Calculated properties

monoclinic ordered In0.25Ga0.75P0.75As0.125Sb0.125 (Cm) by DFT (PBE) => ΔE_f -0.29 eV per atom
YHg (Pm-3m), (110) surface, 15.6 Å film by optB88-vdW (remark: doubtful: it includes the strain energy of another functional's geometry) => surface energy γ 1.05 J/m²
tetragonal Fe2CoNi intermetallic (P4/mmm) by DFT (PBEsol) => C13 182.7 GPa, C33 256.1 GPa, C44 139.4 GPa, max. atomic spin moment m_s 2.510 μB, ν_VRH 0.323
ZrSnSSe3 (Cm), sheet, 1 layer by DFT-LDA => CBM depth below vacuum 5.50 eV
hexagonal VNbN2 (vanadium niobium nitride) (P-6m2), (11-20)-oriented surface, d_slab = 7.1 Å by PET-OMat-S (machine-learned potential) => surface energy γ 2.57 J/m²
tetragonal ZrTi2N3 (zirconium titanium nitride) (I4/mmm) by DFT (PBE) => ΔE_f -1.69 eV per atom
hexagonal BaSn5 intermetallic (P6/mmm), Ge on the Sn site (GeSn) (4-fold site), 6.67% Ge doping by DFT (PBEsol) => near-Fermi-level density of states (DOS, window half-width ≈ 0.4 eV) 0.476 states/eV per atom
tetragonal Bi2OSe2 (P4/nmm), (100)-oriented surface, d_slab = 8.1 Å by HSE06@PBE => theoretical minimum direct band gap 1.462 eV
wurtzite CdSe by DFT (r2SCAN) => theoretical bandgap 1.03 eV; vs measured: band gap = 1.74 eV (α, 298 K)
tetragonal In2GaP3 (indium gallium phosphide) (I-4m2), (100)-oriented surface, d_slab = 4.0 Å by PBEsol+D3(BJ) => valence band maximum below the vacuum level 5.23 eV
trigonal Sn5SiGe6 (P31m), neutral Sn monovacancy (VSn) (site 1 of 2), 36-atom supercell, referenced to the pure elements by PET-OMat-S (machine-learned potential) => defect formation energy 2.30 eV
monoclinic K6Si2O7 (P21/c) by mBJ => theoretical max. energy gap near E_F 6.777 eV, theoretical HOMO-LUMO gap 6.777 eV